Relaxed structures from a DFT study of a free-standing (001) film of 6 cation layers cut from polar orthorhombic (Pca21) ZrO2; polar axis c, with 1 HCl taken up on each face per 27 Å² cell, faces named by its polarization as cut

They can include metastable forms, forms that only their symmetry keeps from distorting, and reference structures, such as a clean host or a free molecule. Many lattices were held, and may come from another functional. Learned potentials proposed many of the starting structures, and made any amorphous part.

A film (2 Cl, 2 H, 24 O and 12 Zr atoms), relaxed in r2SCAN+rVV10:
40
Lattice="5.0622 0 0 0 5.2732 0 0 0 31.1" pbc="T T F"
Cl 0.576 4.087 6.999
O 1.394 1.383 7.897
H 2.509 2.705 8
O 3.089 3.351 8.476
Zr 5.004 2.392 8.782
Zr 2.047 5.152 9.036
O 3.836 0.788 9.299
O 0.533 3.913 10.073
O 1.014 1.363 10.403
O 2.776 4.496 11.084
Zr 4.531 0.211 11.338
Zr 1.7 2.881 11.733
O 3.448 1.846 11.954
O 0.13 4.008 12.722
O 0.638 1.272 12.965
O 2.397 3.447 13.712
Zr 4.162 2.42 13.946
Zr 1.288 5.067 14.349
O 3.056 0.802 14.572
O 4.803 3.91 15.344
O 0.255 1.375 15.56
O 1.994 4.496 16.344
Zr 3.763 0.228 16.559
Zr 0.901 2.857 16.955
O 2.683 1.872 17.163
O 4.419 4.012 17.952
O 4.933 1.274 18.173
O 1.6 3.4 18.955
Zr 3.375 2.426 19.171
Zr 0.519 5.051 19.551
O 2.337 0.733 19.719
O 4.073 3.886 20.546
O 4.57 1.356 20.816
O 1.266 4.498 21.543
Zr 2.952 0.282 21.772
Zr 0.221 2.837 22.089
O 1.995 1.93 22.217
O 3.87 4.163 23.08
H 3.896 4.253 24.038
Cl 4.596 1.521 24.101
